Computed values

When hexagonal NiSrO3 (P63/mmc, No. 194) is calculated with PBEsol, the effective mass of electrons is 1.22 mₑ.
We ran HSE06+D3(BJ) on GaSH (P1) (remark: doubtful: it includes the strain energy of another functional's geometry) and found that its formation energy per atom is -0.53 eV/atom.
When MoCu2Br6 (R-3, No. 148) is calculated with LDA, the D(E) averaged from about 0.2 eV below to about 0.2 eV above EF is 0.483 states/eV per atom, the spin polarization P close to the Fermi level is 99.86 % and the largest on-site spin moment is 1.699 μB.
When C24H14N2O2S2 (P21/c, No. 14) is calculated with revTPSS (remark: doubtful), the effective mass of electrons is 4.66 mₑ.
When Al5Cu2 (R-3m, No. 166) (biaxially strained by -1.6% in the (0001) plane) is calculated with PBEsol, the D(E) averaged from about 0.2 eV below to about 0.2 eV above EF is 0.322 states/eV per atom, the strain energy is 4.562 meV per atom and the mean biaxial stress (tension positive) is -3.243 GPa.
When Sn3GaPd2Ca2 (Cm, No. 8) (at 0.5 gigapascals) is calculated with HSE12s, the D(E) averaged from about 0.2 eV below to about 0.2 eV above EF is 0.286 states/eV per atom.
We ran PET-OMat-S (machine-learned potential) on MgCr4 (I4/m, No. 87) and found that its B0 is 149 GPa.
When rocksaline WMgN2 (biaxially strained by +1% in the (0001) plane) is calculated with MACE-MPA-0 (machine-learned potential), the strain energy is 2.574 meV per atom and the mean biaxial stress (tension positive) is 4.042 GPa.